Calculated properties

VSn2S2Se4 (space group C2/m) was studied in r2SCAN+rVV10, where its avg. NN distance at the V site (6 neighbors) equals 2.556 angstrom.

ZrVSe4 (space group P2/m) was studied in r2SCAN+rVV10, where its avg. NN distance at the V site (6 neighbors) equals 2.549 angstrom.